Computed values

Compound	Space group	System	Functional	Remark	Result
MgH$_{2}$OCl$_{2}$	Pnma, #62	(100) slab, 4.4 Å film	BLYP	-	calculated band gap 5.05 eV
Ti$_{2}$Ta$_{2}$Ru$_{3}$Cu intermetallic	R3m, #160	neutral Ti vacancy (next to 3 Cu and 5 Ru), 32-atom cell, from the pure elements	r2SCAN+D3(BJ)-ATM	doubtful	formation energy 2.30 eV